MgS [F-43m] | B3LYP | theoretical lowest direct bandgap 4.87 eV